Simulation summary

N vacancy near the interface of a SiO$_2$ layer on top of Si$_3$N$_4$, 3.1 Å deep in the a-Si$_3$N$_4$ layer measured from interface 1, bonded to 3 Si
functional: HSE06
remark: one site in one model; a metastable level; a nearby site is lower; a lower state of another sort isn't counted; not converged with the cell's size; this method missed its lab check; includes rebonding
vertical defect level above the valence band edge of amorphous Si$_3$N$_4$, charge state -2 to -3: 4.79 eV
E$_{relax}$ after vertical transition (-2 → -3): 2.06 eV
vertical defect level above the valence band edge of amorphous Si$_3$N$_4$, charge state -3 to -2: 2.08 eV
E$_{relax}$ after vertical transition (-3 → -2): 0.65 eV
1D configuration coordinate offset ΔQ, charge states -2/-3: 10.1 amu^½ Å